r2SCAN+rVV10 run on GeVTe3 in P-1 finished: Ge 4s orbital occupancy per atom = 1.4, occupied Ge 4s band center relative to the Fermi level = -9.25 eV, Ge 4p orbital occupancy per atom = 2.5, V 3d orbital occupancy per atom = 3.7, occupied V 3d band center relative to the Fermi level = -1.47 eV, Te 5s orbital occupancy per atom = 1.8
DFT-r2SCAN run on Y2Te4O11 in C2/c finished: O 2p orbital occupancy per atom = 5.0, barycentre of the filled part of the O 2p band referenced to the valence band edge E_v = -2.62 eV
r2SCAN+rVV10 run on ZnGaAlTe4 in I-4 finished: Te 5s orbital occupancy per atom = 1.7, barycentre of the filled part of the Te 5s band referenced to the valence band edge E_v = -10.91 eV, Te 5p orbital occupancy per atom = 4.5, barycentre of the filled part of the Te 5p band referenced to the valence band edge E_v = -2.34 eV
DFT-r2SCAN run on La2Pd2GeAs in P-6m2 finished: As 4p orbital occupancy per atom = 3.8, occupied As 4p band center relative to the Fermi level = -2.86 eV
DFT-r2SCAN run on LaRhIrAs2 in P4/nmm finished: Ir 5d orbital occupancy per atom = 7.9, occupied Ir 5d band center relative to the Fermi level = -3.36 eV, As 4s orbital occupancy per atom = 1.5, occupied As 4s band center relative to the Fermi level = -12.06 eV, As 4p orbital occupancy per atom = 3.4, occupied As 4p band center relative to the Fermi level = -4.47 eV
DFT-r2SCAN run on SrYRh2In4 in Amm2 finished: Y 4d orbital occupancy per atom = 1.9, occupied Y 4d band center relative to the Fermi level = -2.36 eV, Rh 4d orbital occupancy per atom = 8.6, occupied Rh 4d band center relative to the Fermi level = -2.11 eV, In 5s orbital occupancy per atom = 1.1, occupied In 5s band center relative to the Fermi level = -5.90 eV
DFT-r2SCAN run on Li3PaSn2Se6 in C2/m finished: Pa 6d orbital occupancy per atom = 2.8, Pa 5f orbital occupancy per atom = 1.6, barycentre of the filled part of the Pa 5f band referenced to the valence band edge E_v = -1.70 eV, Sn 5s orbital occupancy per atom = 1.9, barycentre of the filled part of the Sn 5s band referenced to the valence band edge E_v = -5.41 eV, Sn 5p orbital occupancy per atom = 1.6
DFT-r2SCAN run on MnPd9In2 in P4/mmm finished: Mn 3d orbital occupancy per atom = 5.4, occupied Mn 3d band center relative to the Fermi level = -2.93 eV, Pd 4d orbital occupancy per atom = 9.4, occupied Pd 4d band center relative to the Fermi level = -2.56 eV, In 5s orbital occupancy per atom = 1.1, occupied In 5s band center relative to the Fermi level = -6.01 eV
DFT-r2SCAN run on BaC2O2N2 in R-3c finished: N 2p orbital occupancy per atom = 3.9, barycentre of the filled part of the N 2p band referenced to the valence band edge E_v = -2.76 eV
r2SCAN+rVV10 run on ScAgBi2 in P4/nmm finished: Sc 3d orbital occupancy per atom = 1.9, occupied Sc 3d band center relative to the Fermi level = -1.84 eV, Ag 4d orbital occupancy per atom = 9.8, occupied Ag 4d band center relative to the Fermi level = -5.03 eV, Bi 6s orbital occupancy per atom = 1.8, occupied Bi 6s band center relative to the Fermi level = -11.17 eV
DFT-r2SCAN run on TiCu2 in Cmcm finished: Ti 3d orbital occupancy per atom = 3.0, occupied Ti 3d band center relative to the Fermi level = -2.17 eV, Cu 3d orbital occupancy per atom = 9.7, occupied Cu 3d band center relative to the Fermi level = -3.74 eV
DFT-r2SCAN run on Sc2RhGe in P21/m finished: Sc 3d orbital occupancy per atom = 1.8, occupied Sc 3d band center relative to the Fermi level = -2.03 eV, Rh 4d orbital occupancy per atom = 8.4, occupied Rh 4d band center relative to the Fermi level = -2.58 eV, Ge 4s orbital occupancy per atom = 1.5, occupied Ge 4s band center relative to the Fermi level = -8.87 eV
DFT-r2SCAN run on Sc2TaMn5B2 in P4/mbm finished: B 2p orbital occupancy per atom = 2.8, occupied B 2p band center relative to the Fermi level = -3.48 eV
DFT-r2SCAN run on CrNi14Ir in Amm2 finished: Cr 3d orbital occupancy per atom = 5.2, occupied Cr 3d band center relative to the Fermi level = -2.30 eV, Ni 3d orbital occupancy per atom = 8.8, occupied Ni 3d band center relative to the Fermi level = -2.30 eV, Ir 5d orbital occupancy per atom = 8.0, occupied Ir 5d band center relative to the Fermi level = -3.89 eV
r2SCAN+rVV10 run on Cs2AuCl in Cmcm finished: Cs 5p orbital occupancy per atom = 6.0, barycentre of the filled part of the Cs 5p band referenced to the valence band edge E_v = -9.51 eV, Au 5d orbital occupancy per atom = 9.9, barycentre of the filled part of the Au 5d band referenced to the valence band edge E_v = -3.13 eV, Cl 3p orbital occupancy per atom = 5.8, barycentre of the filled part of the Cl 3p band referenced to the valence band edge E_v = -3.99 eV
r2SCAN+rVV10 run on LiTl2Cl3 in Pnma finished: Tl 6s orbital occupancy per atom = 1.9, barycentre of the filled part of the Tl 6s band referenced to the valence band edge E_v = -3.36 eV, Tl 6p orbital occupancy per atom = 0.8, Cl 3p orbital occupancy per atom = 5.5, barycentre of the filled part of the Cl 3p band referenced to the valence band edge E_v = -2.19 eV
r2SCAN+rVV10 run on C10H18CaO5 in P-1 finished: H 1s orbital occupancy per atom = 0.7, barycentre of the filled part of the H 1s band referenced to the valence band edge E_v = -4.13 eV, C 2p orbital occupancy per atom = 2.8, barycentre of the filled part of the C 2p band referenced to the valence band edge E_v = -3.88 eV, O 2p orbital occupancy per atom = 4.8, barycentre of the filled part of the O 2p band referenced to the valence band edge E_v = -2.57 eV
r2SCAN+rVV10 run on PbIn2Br4 in C2/m finished: Br 4p orbital occupancy per atom = 5.4, barycentre of the filled part of the Br 4p band referenced to the valence band edge E_v = -2.84 eV
DFT-r2SCAN run on LaMg3Co8 in R3m finished: La 5d orbital occupancy per atom = 3.1, occupied La 5d band center relative to the Fermi level = -2.59 eV, La 4f orbital occupancy per atom = 0.3, occupied La 4f band center relative to the Fermi level = -1.62 eV, Co 3d orbital occupancy per atom = 7.8, occupied Co 3d band center relative to the Fermi level = -2.47 eV
DFT-r2SCAN run on YAg3Zn in P21/m finished: Y 4d orbital occupancy per atom = 2.3, occupied Y 4d band center relative to the Fermi level = -2.13 eV, Ag 4d orbital occupancy per atom = 9.8, occupied Ag 4d band center relative to the Fermi level = -5.03 eV, Zn 3d orbital occupancy per atom = 10, occupied Zn 3d band center relative to the Fermi level = -7.53 eV
r2SCAN+rVV10 run on C8H9BF5NS in P-1 finished: N 2p orbital occupancy per atom = 3.5, barycentre of the filled part of the N 2p band referenced to the valence band edge E_v = -6.42 eV, S 3p orbital occupancy per atom = 4.2, barycentre of the filled part of the S 3p band referenced to the valence band edge E_v = -1.77 eV, F 2p orbital occupancy per atom = 5.2, barycentre of the filled part of the F 2p band referenced to the valence band edge E_v = -6.47 eV
r2SCAN+rVV10 run on pentahydroborite (CaB2O(OH)6·2H2O) finished: H 1s orbital occupancy per atom = 0.4, barycentre of the filled part of the H 1s band referenced to the valence band edge E_v = -6.33 eV, B 2p orbital occupancy per atom = 1.1, barycentre of the filled part of the B 2p band referenced to the valence band edge E_v = -5.14 eV, O 2p orbital occupancy per atom = 5.0, barycentre of the filled part of the O 2p band referenced to the valence band edge E_v = -3.08 eV
DFT-r2SCAN run on Na3O(OH) in Ima2 finished: O 2p orbital occupancy per atom = 5.3, barycentre of the filled part of the O 2p band referenced to the valence band edge E_v = -1.69 eV, H 1s orbital occupancy per atom = 0.3, barycentre of the filled part of the H 1s band referenced to the valence band edge E_v = -6.34 eV
DFT-r2SCAN run on K2CrO3(SO4) in P21/c finished: K 3p orbital occupancy per atom = 6.0, barycentre of the filled part of the K 3p band referenced to the valence band edge E_v = -10.77 eV, Cr 3d orbital occupancy per atom = 3.9, barycentre of the filled part of the Cr 3d band referenced to the valence band edge E_v = -3.75 eV, S 3p orbital occupancy per atom = 1.3, barycentre of the filled part of the S 3p band referenced to the valence band edge E_v = -5.78 eV
DFT-r2SCAN run on Ti2NbGe2 in P4/mbm finished: Ge 4p orbital occupancy per atom = 3.0, occupied Ge 4p band center relative to the Fermi level = -3.42 eV
DFT-r2SCAN run on Ni2Pd8Zn in C2/m finished: Ni 3d orbital occupancy per atom = 8.6, occupied Ni 3d band center relative to the Fermi level = -2.30 eV, Pd 4d orbital occupancy per atom = 9.4, occupied Pd 4d band center relative to the Fermi level = -2.74 eV, Zn 3d orbital occupancy per atom = 10, occupied Zn 3d band center relative to the Fermi level = -7.02 eV
DFT-r2SCAN run on LaNi2Ga2 in I4/mmm finished: Ga 4s orbital occupancy per atom = 1.2, occupied Ga 4s band center relative to the Fermi level = -6.74 eV, Ga 4p orbital occupancy per atom = 2.3, occupied Ga 4p band center relative to the Fermi level = -2.64 eV
r2SCAN+U+rVV10 run on CsCrVI6 in P312 finished: I 5p orbital occupancy per atom = 5.4, barycentre of the filled part of the I 5p band referenced to the valence band edge E_v = -2.25 eV
r2SCAN+rVV10 run on Cs3Ag2PbCl9 in P-3m1 finished: Pb 6p orbital occupancy per atom = 1.5, Cl 3p orbital occupancy per atom = 5.6, occupied Cl 3p band center relative to the Fermi level = -2.49 eV
DFT-r2SCAN run on FrOCN in Ima2 finished: C 2p orbital occupancy per atom = 1.9, barycentre of the filled part of the C 2p band referenced to the valence band edge E_v = -4.10 eV, O 2p orbital occupancy per atom = 4.7, barycentre of the filled part of the O 2p band referenced to the valence band edge E_v = -3.69 eV, N 2p orbital occupancy per atom = 3.9, barycentre of the filled part of the N 2p band referenced to the valence band edge E_v = -1.51 eV
DFT-r2SCAN run on LuNiGe3 in Cmmm finished: Ge 4s orbital occupancy per atom = 1.3, occupied Ge 4s band center relative to the Fermi level = -9.35 eV, Ge 4p orbital occupancy per atom = 2.8, occupied Ge 4p band center relative to the Fermi level = -4.01 eV
r2SCAN+rVV10 run on CsTaCl6 in C2/c finished: Cs 5p orbital occupancy per atom = 6.0, barycentre of the filled part of the Cs 5p band referenced to the valence band edge E_v = -5.74 eV, Ta 5d orbital occupancy per atom = 3.2, Cl 3p orbital occupancy per atom = 5.4, barycentre of the filled part of the Cl 3p band referenced to the valence band edge E_v = -1.47 eV